Simulation summary

Compound	System	Method	Remark	Result
Ir(111)-(2×2) with 0.25 ML of O in fcc sites	Ru atom (bonded to 4 O) of intact adsorbed RuO4, coverage 0.98 per nm²	r2SCAN on r2SCAN+rVV10 geometries	a bond of the surface opens	net Bader charge of the ruthenium atom in the ground state 1.85 e; atoms-in-molecules (AIM) charge on Ru with the core vacancy present and its charge counted 1.37 e; Bader electrons gained by the adsorbate upon core-hole creation (overestimates the charge transfer) 1.14
am-Al₂O₃ with a surface F concentration of 7.2 at./nm²	surface Al atom (bonded to F and 4 O, and to F of the adsorbate; 3.4 Å below the adsorbate-free surface's top heavy atom) beside reacted SiF4 (split into F3Si (on Al, F and O) and F (on Al)), coverage 0.90 per nm²	PBEsol ΔSCF on r2SCAN+rVV10 geometries	its lab check passed, but had no case like this; one small patch, and a learned potential made the glass; the surface is metastable, as it has a lower form; its calibration, in a metal, may not carry over; other products may be lower	E_B(Al 2p3/2) (adsorbate-free surface E_vac = 0, calibrated to one experimental line) 81.32 eV